First-principles data

## Li4GaRhO6 (C2)
DFT (r2SCAN) results
plasma frequency ωp: 0.97 eV
vF,rms: 1.28 ×10⁵ m/s
ρ·λ: 75.4 ×10⁻¹⁶ Ω m²
smallest principal plasma frequency: 0.60 eV
plasma frequency along the direction where it is highest: 1.14 eV
best-axis ρλ: 56.7 ×10⁻¹⁶ Ω m²

## La6CuTe5 (C2/m)
r²SCAN+rVV10 results
plasma frequency ωp: 1.93 eV
vF,rms: 2.79 ×10⁵ m/s
ρ·λ: 40.5 ×10⁻¹⁶ Ω m²
smallest principal plasma frequency: 1.84 eV
plasma frequency along the direction where it is highest: 2.06 eV
best-axis ρλ: 35.0 ×10⁻¹⁶ Ω m²

## BaAu4Ga (C2/m)
DFT (r2SCAN) results
plasma frequency ωp: 3.86 eV
vF,rms: 6.12 ×10⁵ m/s
ρ·λ: 22.0 ×10⁻¹⁶ Ω m²
smallest principal plasma frequency: 3.62 eV
plasma frequency along the direction where it is highest: 4.22 eV
best-axis ρλ: 18.9 ×10⁻¹⁶ Ω m²

## Y3CuAg2 (P4/mmm)
DFT (r2SCAN) results
plasma frequency ωp: 4.79 eV
vF,rms: 6.02 ×10⁵ m/s
ρ·λ: 13.1 ×10⁻¹⁶ Ω m²
smallest principal plasma frequency: 4.63 eV
plasma frequency along the direction where it is highest: 4.87 eV
best-axis ρλ: 12.4 ×10⁻¹⁶ Ω m²